We ran r2SCAN on monoclinic rubidium bisulfide [P2₁/m] and found that its mean atomic volume is 27 Å³ per atom. We ran PBEsol on In5P2As3 [I-4m2] (remark: without LO-TO splitting) and found that its ω_max(Γ) is 312 cm^-1. When tetragonal CaSn₂S₃ [I4/mmm] is calculated with vdW-DF3-opt2, the Hill shear modulus is 30.85 GPa, the aggregate Young's modulus Y (VRH) is 78.64 GPa, the elastic tensor component C11 is 104.9 GPa, the elastic tensor component C12 is 55.40 GPa, the elastic tensor component C13 is 16.59 GPa and the elastic tensor component C33 is 136.6 GPa. When triclinic Cd₄Zn₂Se₂Te₃S [P1] is calculated with Stillinger-Weber (force field), the vt (polycrystal) is 2.201 km s⁻¹ and the θD from elastic constants is 239.8 K. When Lu3CuO6 [P-1] (+1% uniaxial strain along [100]) is calculated with r2SCAN, the elastic strain energy is 0.671 meV per atom and the stress along the uniaxial loading direction (positive for tension) is 1.753 GPa. We ran PBEsol on tetragonal Cu₂TlGaSe₄ [I4̄] and found that its Hill shear modulus is 23.47 GPa, its aggregate Young's modulus Y (VRH) is 62.61 GPa, its highest zone-center phonon frequency of the computed cell is 226.3 cm^-1, its ΔH_mix relative to CuGaSe₂ (I4̄2d) and CuTlSe₂ (I4̄2d) is 8.058 meV per atom, its Poisson's ratio from the Hill-averaged bulk and shear moduli is 0.334 and its polycrystalline longitudinal elastic wave velocity vl is 3.836 km s⁻¹. We ran BEEF-vdW on CuAl [Pm-3m] (+1.6% biaxial strain in the (001) plane) and found that its wavenumber of the lowest-lying optical phonon at the Brillouin zone centre (negative if imaginary) is 242.8 cm^-1. When orthorhombic La₂RuGe [Amm2] is calculated with HSE06, the ΔEf is -0.7 eV atom⁻¹. We ran MACE-MPA-0 (machine-learned potential) on monoclinic Ag₂ZnSiS₄ [Pc] (-1% uniaxial strain along [001]) and found that its mean atomic volume is 21 Å³ per atom. When Na2SiN2 [C2/m] (on the lattice of Na2CN2) is calculated with HISS+SOC, the calculated VBM–CBM gap is 3.1 eV. When tetragonal Ca₂SeH₂ [I4/mmm] is calculated with HSE06, the ΔEf is -1.2 eV atom⁻¹. We ran HSE06+D3(BJ) on trigonal Zr₃S₄Te₂ [P3m1] and found that its elastic tensor component C33 is 58.83 GPa, its elastic tensor component C44 is 17.30 GPa and its Poisson's ratio from the Hill-averaged bulk and shear moduli is 0.217. When orthorhombic AlInO₂Cl₂ [Pmm2] is calculated with HSE06+D3, the a is 3.310 Å, the unit-cell edge length b is 3.819 Å, the cell length c is 8.269 Å, the density ρ is 3.887 g/cm^3 and the mean NN distance is 2.132 Å. We ran MACE-MPA-0+D3(BJ) (machine-learned potential) on monoclinic Y₂HfZrN₂O₄ [C2] and found that its Hill shear modulus is 83.40 GPa, its aggregate Young's modulus Y (VRH) is 217.9 GPa, its Poisson's ratio from the Hill-averaged bulk and shear moduli is 0.306, its polycrystalline longitudinal elastic wave velocity vl is 6.644 km s⁻¹, its vt (polycrystal) is 3.509 km s⁻¹ and its θD from elastic constants is 493.8 K. We ran optB88-vdW on monoclinic ordered Sc₂Se₂.₅S₀.₅ [Pm] (remark: doubtful: it includes the strain energy of another functional's geometry) and found that its ΔEf is -1.8 eV atom⁻¹. We ran HSE06 on Sc3CoPt2 [P4/mmm] and found that its electronic density of states near the Fermi level (within about 0.4 eV) is 0.364 states/eV per atom, its spin polarisation near the Fermi level is 28.58 % and its maximum local spin moment is 1.688 μB. When rhombohedral Pb₄Mg₃Se₂Te₅ [R3m] is calculated with revPBE0, the calculated min. direct gap is 2.092 eV. When cubic TaRu₂In [Fm3̄m] is calculated with PBEsol, the wavenumber of the lowest-lying optical phonon at the Brillouin zone centre (negative if imaginary) is 139.5 cm^-1. We ran PBEsol on tetragonal ordered ZnZr₀.₅Ti₀.₅ [P4mm] (on the lattice of Mg2ZrTi) and found that its electronic density of states near the Fermi level (within about 0.2 eV) is 0.795 states/eV per atom, its mean Fermi speed is 3.499 10⁵ m/s, its Drude plasma energy ħω_p averaged over directions is 4.372 eV, its basal-plane Drude plasma energy ħω_p is 4.627 eV, its c-axis Drude plasma frequency is 3.811 eV and its mean ρ0 × λ over crystal directions is 13.18 10⁻¹⁶ Ω m². When orthorhombic TaWZr₂C₄ [Pmm2] is calculated with PET-OMat-S (machine-learned potential) (remark: without LO-TO splitting), the ω_max(Γ) is 642 cm^-1. We ran vdW-DF3-opt2 on Hf4PdGa [I422] and found that its ΔEf is -0.4 eV atom⁻¹. When cubic BAs [F-43m] (+3% uniaxial strain along [001]) is calculated with HISS, the wavenumber of the lowest-lying optical phonon at the Brillouin zone centre (negative if imaginary) is 726.4 cm^-1. We ran r2SCAN on rhombohedral NaFePb₂O₆ [R3] and found that its mean atomic volume is 13 Å³ per atom. When InAl2P2Sb [Cm] (+2.4% uniaxial strain along [100]) is calculated with PBEsol, the elastic strain energy is 4.763 meV per atom and the stress along the uniaxial loading direction (positive for tension) is 2.598 GPa.